DFT results

## brownmillerite In2Sr2O5 (Ima2, orthorhombic), vanadium substituting for In, 4b (0.25, 0.56, 0.03)
r2SCAN with HSE06 band edges results
remark: further charges may be stable
unpaired electrons (charge +2): 0.00
unpaired electrons (charge +1): 1

## In2Se3 (indium selenide) (Cc, monoclinic), Zn substituting for In, site at 0.03 0.26 0.5, multiplicity 4, Wyckoff letter a
r2SCAN+rVV10 with HSE06 band edges results
remark: further charges may be stable
unpaired electrons (charge 0): 1
unpaired electrons (charge -1): 0.00

## LaBiO4 (lanthanum bismuth oxide) (C2/c, monoclinic), Sn substituting for Bi
r2SCAN with HSE06 band edges results
remark: further charges may be stable
unpaired electrons (charge +3): 0.00
unpaired electrons (charge 0): 1
unpaired electrons (charge -1): 0.00

## Zn8Se7S (F-43m, cubic), S self-interstitial
r2SCAN with HSE06 band edges results
unpaired electrons (charge +1): 1
unpaired electrons (charge 0): 0.00

## MgZn7Se8 (magnesium zinc selenide) (F-43m, cubic), Mn substituting for Mg
r2SCAN with HSE06 band edges results
remark: Its formation energy is below zero at every Fermi level, so either the crystal takes up this defect in bulk, or a competing phase that would limit it isn't listed
unpaired electrons (charge 0): 5

## zinc-blende BP (F-43m), B on P's site
r2SCAN with HSE06 band edges results
remark: further charges may be stable
unpaired electrons (charge 0): 0.00
unpaired electrons (charge -1): 1
unpaired electrons (charge -2): 0.00

## Al3Sr3Ge2SbO14 (P321, trigonal), vacancy on the Sr sublattice
r2SCAN with HSE06 band edges results
remark: further charges may be stable
unpaired electrons (charge 0): 0.00
unpaired electrons (charge -1): 1
unpaired electrons (charge -2): 0.00

## KY3F10 (Fm-3m), interstitial K
r2SCAN with HSE06 band edges results
unpaired electrons (charge +1): 0.00
unpaired electrons (charge 0): 1